- Ag₄Al₇ (P1): HSE N(E) within ~0.4 eV of EF 0.271 states/eV per atom
- Sc₂AlN₃ (Pmmn): r²SCAN length of lattice vector a 3.060 Å, b-axis lattice constant 4.424 Å, cell length c 9.200 Å
- TaW3Mo4 (Immm), (100) surface, 7.9 Å film: GGA-PBEsol vacuum work function 4.2 eV
- Pt₂Sn₃ (R-3c), (10-11) surface, 8.3 Å thick film: GGA-PBEsol surface energy per unit area 1.0 J/m^2
- BaCuGa₃ (I4mm), (100) surface, 8.8 Å thick film: r²SCAN (remark: doubtful) N(E) within ~0.2 eV of EF 0.569 states/eV per atom
- Ba₂Ti₃Se₈ (C2/m), (110) surface, 13.2 Å thick film: GGA-PBEsol surface energy per unit area 0.2 J/m^2
- KGa (Pnma), neutral H interstitial, 32-atom cell: HSE computed HOMO-LUMO energy gap ΔEHL 0.000 eV
- Ti₅Ru₄Cu (P4/m), neutral Vac_Ti (next to 8 Ru), periodic cell with 30 atoms: GGA-PBEsol N(E) within ~0.4 eV of EF 0.612 states/eV per atom